With PBEsol, we obtain for Al₅PAs₄ (R3m, #160) a polycrystalline transverse sound velocity of 3.431 km/s and a Debye temperature (elastic) of 403.2 K.

Calculations on Mg₂CdZnO₄ (Amm2, #38) with PBEsol yield a calculated direct band gap of 1.440 eV.

Calculations on ZnGa2S4 (R-3m) with PBE+D3(BJ) yield a mass per unit volume of 3.934 g cm⁻³, a mean nearest-neighbour distance of 2.281 Å, a unit cell dimension a of 3.669 Å, a cell length c of 36.19 Å and a shortest Ga nearest-neighbor distance of 2.197 Å. As measured, ZnGa2S4 (defect chalcopyrite (uncertain)) has a density of 3.8 g/cm³.

Calculations on SiWO4 (Cmmm) with PBEsol yield a lowest optical-branch frequency at the BZ center (negative for an imaginary mode) of 134.6 cm⁻¹.

With PBEsol, we obtain for Ba₂RuSnO₆ (Fm3̄m, #225) (under 6 GPa pressure) a calculated band-gap energy of 0.00 eV.

Calculations on ZrPtSi (P4₂22, #93) with LDA (remark: doubtful: it includes the strain energy of another functional's geometry) yield an energy relative to the F4̄3m ordering of 508.2 meV atom⁻¹.

Calculations on Cs₄CdPb₃Br₁₂ (Im3̄m, #229) ((001) plane strained biaxially by +1.2%) with r2SCAN yield a strain energy of 1.695 meV atom⁻¹ and an average in-plane normal stress (+ tensile, − compressive) of 0.621 GPa.

Calculations on InBi₅ (P6̄2m, #189) with PBEsol yield a calculated band-gap energy of 0.00 eV.